| formula | symmetry | theory | remark | ΔH_mix relative to TaNb3P4 (Cm) and TaNb3N4 (Cm) [meV/atom] |
|---|---|---|---|---|
| TaNb3PN3 | Cm | optB88-vdW | doubtful: it includes the strain energy of another functional's geometry | 180.8 |